First-principles data

When MnPd4Cu (P-1, #2) is calculated with HSE12s, the near-Fermi-level density of states (DOS, window half-width ≈ 0.4 eV) is 0.316 states/eV per atom and the maximum spin magnetic moment on a single atom is 4.531 μB.

When FePt5 (P4/mmm, #123) (spins up-up-down) is calculated with AM05, the near-Fermi-level density of states (DOS, window half-width ≈ 0.4 eV) is 1.311 states/eV per atom, the degree of spin polarisation around E_F is 1.30 %, the maximum spin magnetic moment on a single atom is 2.926 μB and the energy referenced to the calculation started from parallel spins is 91.78 meV per Fe atom.

We ran PBEsol on ZrTi6Sn4 (R-3m, #166) and found that its near-Fermi-level density of states (DOS, window half-width ≈ 0.4 eV) is 1.042 states/eV per atom.

We ran r²SCAN on NbMo2O6 (P42/mnm) (+3% biaxial strain in the (100) plane) and found that its near-Fermi-level density of states (DOS, window half-width ≈ 0.4 eV) is 0.348 states/eV per atom and its average in-plane stress (tensile positive) is 8.623 GPa.

We ran rMS-RPBEl on Au6InSn (Pmmm, #47) and found that its near-Fermi-level density of states (DOS, window half-width ≈ 0.4 eV) is 0.337 states/eV per atom.

When Ba6Bi3N2 (I4/mmm, #139) is calculated with r²SCAN, the near-Fermi-level density of states (DOS, window half-width ≈ 0.4 eV) is 1.193 states/eV per atom.

When CoPt6Ni5 (Immm, #71) is calculated with N12, the near-Fermi-level density of states (DOS, window half-width ≈ 0.4 eV) is 1.460 states/eV per atom, the degree of spin polarisation around E_F is -38.46 % and the maximum spin magnetic moment on a single atom is 1.852 μB.

We ran r²SCAN on Ti2W3O12 (Pbcn, #60) and found that its near-Fermi-level density of states (DOS, window half-width ≈ 0.4 eV) is 0.274 states/eV per atom, its degree of spin polarisation around E_F is 84.96 % and its maximum spin magnetic moment on a single atom is 0.601 μB.

When V2IrCo (R-3m, #166) is calculated with OFR2 (remark: not the ground state; doubtful), the near-Fermi-level density of states (DOS, window half-width ≈ 0.4 eV) is 1.488 states/eV per atom and the maximum spin magnetic moment on a single atom is 1.485 μB.

We ran r²SCAN on Mn3STe2 (P3m1, #156) and found that its near-Fermi-level density of states (DOS, window half-width ≈ 0.4 eV) is 0.317 states/eV per atom, its degree of spin polarisation around E_F is -83.62 % and its maximum spin magnetic moment on a single atom is 4.490 μB.

When Mn2Pd4InSn (R-3m, #166) (spins alternating (0001) planes) is calculated with vdW-DF-cx, the near-Fermi-level density of states (DOS, window half-width ≈ 0.4 eV) is 0.459 states/eV per atom and the maximum spin magnetic moment on a single atom is 4.070 μB.

When Ta3WB4 (P-1) is calculated with r²SCAN, the near-Fermi-level density of states (DOS, window half-width ≈ 0.4 eV) is 0.265 states/eV per atom and the E − E(Cm ordering) is 2.233 meV atom⁻¹.

We ran MS2 on MnSnS4 (P2/m, #10) (spins ferromagnetic) and found that its near-Fermi-level density of states (DOS, window half-width ≈ 0.4 eV) is 0.100 states/eV per atom, its degree of spin polarisation around E_F is 0.81 % and its maximum spin magnetic moment on a single atom is 2.974 μB.

We ran PBEsol on Pd3AgCu4In4 (P3m1) and found that its near-Fermi-level density of states (DOS, window half-width ≈ 0.4 eV) is 0.332 states/eV per atom.

When HfZrIn6 (P4/mmm) is calculated with r²SCAN, the near-Fermi-level density of states (DOS, window half-width ≈ 0.4 eV) is 0.291 states/eV per atom and the E − E(P4/nmm ordering) is 0.110 meV atom⁻¹.

When MnGaGe (P4/nmm, #129) (spins alternating (001) planes) is calculated with r²SCAN, the near-Fermi-level density of states (DOS, window half-width ≈ 0.4 eV) is 0.468 states/eV per atom, the maximum spin magnetic moment on a single atom is 3.212 μB and the energy relative to the FM-initialized state is 1.68 meV per Mn atom. Measurements on MnGaGe (Cu2Sb type, P4/nmm) find an ordered moment of 1.66 μB (for Mn, M(I) site).